According to r2SCAN+D3(BJ), LuScTe2BrCl (space group Pmm2) has a lowest zone-centre optic mode frequency (negative when imaginary) of 51.67 cm-1.

At the PBEsol level, tetragonal rubidium sodium zinc oxide RbNaZnO$_{2}$ (space group I4mm, No. 107) shows a lowest zone-centre optic mode frequency (negative when imaginary) of -103.0 cm-1.

At the HSE06 level, MgInZr8Cu2 (space group I4/mmm) shows a lowest zone-centre optic mode frequency (negative when imaginary) of 73.83 cm-1.

At the r2SCAN level, tetragonal TiMoPd intermetallic (space group P4/nmm, No. 129) shows a lowest zone-centre optic mode frequency (negative when imaginary) of 99.17 cm-1.

At the SevenNet-0 (machine-learned potential) level, LiCdAlS3 (space group Cm) shows a lowest zone-centre optic mode frequency (negative when imaginary) of 71.75 cm-1.

According to PET-OMat-S (machine-learned potential), cubic GeNiSi (space group F$\bar{4}$3m, No. 216) has a lowest zone-centre optic mode frequency (negative when imaginary) of 216.4 cm-1.

According to PBEsol, orthorhombic V$_{4}$ReMo$_{3}$ intermetallic (space group Fmmm, No. 69) has a lowest zone-centre optic mode frequency (negative when imaginary) of 158.7 cm-1.

According to PBEsol, orthorhombic sodium silver chloride Na$_{2}$AgCl$_{3}$ (space group Immm, No. 71) has a lowest zone-centre optic mode frequency (negative when imaginary) of 54.38 cm-1, an ε$_{∞}$ (isotropic average) of 3.321 and a directionally averaged long-wavelength refractive index of 1.822.

According to optPBE-vdW, orthorhombic Al$_{2}$B$_{2}$InN$_{5}$ (space group Imm2, No. 44) has a lowest zone-centre optic mode frequency (negative when imaginary) of 129.2 cm-1.

According to r2SCAN, Ge5SSeTe3 (space group Cm) (+2% biaxial strain in the (001) plane) has a lowest zone-centre optic mode frequency (negative when imaginary) of 32.82 cm-1.

According to r2SCAN, rhombohedral CN$_{3}$Zr$_{4}$ (space group R$\bar{3}$m, No. 166) (+4.5% shear strain between [0001] and [1-100]) has a lowest zone-centre optic mode frequency (negative when imaginary) of 112.3 cm-1.

At the r2SCAN level, hexagonal Au$_{2}$Ga intermetallic (space group P6$_{3}$/mmc, No. 194) shows a lowest zone-centre optic mode frequency (negative when imaginary) of 52.76 cm-1.

According to r2SCAN, orthorhombic BeCdSeTe (space group Pmm2, No. 25) has a lowest zone-centre optic mode frequency (negative when imaginary) of 67.16 cm-1, a Tr(κ$_{L}$)/3 at 300 K of 8.562 W/m-K and a directionally averaged lattice thermal conductivity at 300 K without isotope scattering of 8.838 W/m-K.

According to LDA, Mg2Zn2SeTe3 (space group P-4m2) has a lowest zone-centre optic mode frequency (negative when imaginary) of 37.34 cm-1.

According to SevenNet-l3i5 (machine-learned potential), trigonal rhodium mercury antimonide Rh$_{3}$Hg$_{2}$Sb (space group P$\bar{3}$m1, No. 164) has a lowest zone-centre optic mode frequency (negative when imaginary) of 34.64 cm-1.

According to PBEsol, trigonal zirconium titanium molybdenum nitride ZrTiMoN$_{3}$ (space group P312, No. 149) has a lowest zone-centre optic mode frequency (negative when imaginary) of 158.0 cm-1, a basal-plane ρ$_{e}$-ph at 300 K of 38.11 μΩ cm, an e-ph resistivity at 300 K (I ∥ c) of 51.20 μΩ cm, an electron-phonon coupling constant λ of 0.406 and an electron mean free path λ (300 K) of 4.294 nm.